We ran r2SCAN+rVV10 on the (111) surface of ScZr2Si2 (P4/mbm, #127) and found that its vacuum work function is 4.09 eV.
We ran r2SCAN on the (110) surface of NbMn (Pm-3m, #221) (no spin) and found that its vacuum work function is 4.54 eV.
When the (11-20) surface of Co3Ga (P63/mmc, #194) is calculated with r2SCAN, the vacuum work function is 4.53 eV.
When the (20-21) surface of NiAs-type IrSb is calculated with r2SCAN, the vacuum work function is 4.65 eV.
When the (111) surface of Pd4AuB (C2/m, #12) is calculated with r2SCAN, the vacuum work function is 5.08 eV.
When the (110) surface of CoIr4 (I4/m) is calculated with r2SCAN, the vacuum work function is 4.69 eV.
When the (11-20) surface of Nb5W3 (R-3m, #166) is calculated with r2SCAN, the vacuum work function is 4.59 eV.
We ran r2SCAN on the (112) surface of LaNiAsH (P4/nmm, #129) (no spin) and found that its vacuum work function is 3.19 eV.